Simulation summary

ordered CaCuSi0.5Ge0.5 (space group P-6m2) was studied in HSE06 hybrid DFT (remark: doubtful: it relaxed to a cell whose proportions differ from the given one's by over 8%), where its mean density of states in a window of roughly ±0.2 eV centred on EF equals 0.612 states/eV per atom.
Within r²SCAN+D4, AgBiBr2Cl4Fr2 (space group I4/mmm) is found to have a calculated minimum vertical band gap of 3.031 eV.